First-principles data

| Compound | Symmetry | System | Theory | Result |
|---|---|---|---|---|
| cubic Sc4MgRu3 | Im-3m, #229 | - | r2SCAN, with independent particles | extinction coefficient κ of the film at a wavelength of 365 nm 2.94; film n at 365 nm 2.92 |
| cubic ZrAuGa | F-43m, #216 | - | r2SCAN meta-GGA | B0 129 GPa |
| rhombohedral ScWC2 | R-3m, #166 | - | r2SCAN meta-GGA | logarithmic average phonon frequency ω_log in r2SCAN 13.1 meV; defect-free London length λL with the r2SCAN functional 60 nm; ξ_clean (r²SCAN) 14 nm; superconducting gap variation over the Fermi surface (r2SCAN) 40 %; r2SCAN product λ⟨ω²⟩ of EPC constant and mean square phonon frequency 1680 meV²; pair-breaking current density in the absence of defects 199 MA/cm² |
| monoclinic AlSiS3 | C2/m, #12 | - | r2SCAN+rVV10 | ρ_calc 2.61 g cm⁻³; energy above the lowest-energy combination of other phases 40 meV per atom; cohesive energy 4.48 eV per atom |
| Hg8Mo3O13 | P2/c | - | r2SCAN meta-GGA | high-frequency dielectric constant 6.36 |
| orthorhombic Nb2B | Cmcm, #63 | spin-orbit: if heavy | r2SCAN meta-GGA | logarithmic average phonon frequency ω_log in r2SCAN, including any spin-orbit correction 23.7 meV; defect-free London length λL calculated with r2SCAN, including the spin-orbit correction if any 42 nm; intrinsic coherence length ξ0 (r²SCAN, SOC-corrected where applicable) 793 nm; λ × mean-squared phonon energy from r2SCAN (SOC correction included, if any) 385 meV² |
| ScMgCuAu | F-43m | - | r2SCAN meta-GGA | phonon-limited resistivity at 300 K along the most conductive direction (r2SCAN) 14.88 uOhm cm; resistivity anisotropy ρ_max/ρ_min (r2SCAN) 1.00; electrical resistivity due to phonon scattering at 77 K, calculated with Ziman's formula and the r2SCAN functional 3.01 uOhm cm; r2SCAN phonon-limited TCR at 300 K 0.349 % per K; Drude relaxation time at 300 K (r2SCAN) 9.3 fs; unscreened plasma frequency ωp from the r²SCAN functional 5.93 eV |
| Sc4O3N | Pm-3m | - | anisotropic Eliashberg theory in r2SCAN | anisotropic Eliashberg Tc (r2SCAN) 4.9 K |